- SrCaPt4Sb4 (P4mm): PBEsol+SOC DOS within ~0.2 eV of EF 0.500 states/eV per atom
- Co3 Cu5 (#123): r2SCAN magnetic moment 0.67 μB/atom
- Mg2SnO4 (P-3m1): SevenNet-l3i5+D3(BJ) (machine-learned potential) volume per atom 12.1 Å^3/atom
- CsLiHgF6 (P-31m): PET-MAD-S 1.6 (machine-learned potential) isotropic shear modulus μ (Hill approximation) 5.82 GPa, polycrystalline Young's modulus (Hill) 15.65 GPa, max. Γ phonon freq. (computed cell) 454.2 1/cm, energy relative to the ordered P312 structure 159.6 meV atom⁻¹, Poisson's ratio (Voigt–Reuss–Hill average) 0.345, polycrystalline longitudinal sound velocity 2.304 km/s
- C1 Si7 Sn4 (#6): r2SCAN smallest first-neighbour distance of carbon 1.917 angstrom, maximum distance from C to its first-shell neighbors 1.917 angstrom
- Al4 Hf1 Pd5 (#123): HSE03 theoretical Eg 0.00 eV
- Au2 Bi1 Cs4 P1 (#38): PBEsol volume per atom 38.1 Å^3/atom
- SmS2 (samarium disulfide) (#14): PET-OMat-S (machine-learned potential) (remark: doubtful: it includes the strain energy of another functional's geometry) formation energy -1.73 eV per atom